First-principles data

According to HSE06, CaHf15O31 [P1] has a theoretical band-gap energy (incl. SOC) of 5.10 eV.
At the r2SCAN level, Hf1 Nb1 Si2 [#26] shows a theoretical band-gap energy (incl. SOC) of 0.00 eV.
According to r2SCAN, Fe2RhPt [P4/mmm] has a theoretical band-gap energy (incl. SOC) of 0.00 eV.
At the r2SCAN level, Au1 Co1 Zn2 [#123] shows a theoretical band-gap energy (incl. SOC) of 0.00 eV.
According to r2SCAN, TaRu3Si2 [P4/mmm] has a theoretical band-gap energy (incl. SOC) of 0.00 eV.
According to HSE06, As2 Pd7 Sn1 Te2 [#139] has a theoretical band-gap energy (incl. SOC) of 0.00 eV.
According to HSE06, Au1 Ca1 La1 Sn1 [#216] has a theoretical band-gap energy (incl. SOC) of 0.00 eV.
At the HSE06 level, Au1 Sn1 Te1 [#29] shows a theoretical band-gap energy (incl. SOC) of 0.00 eV.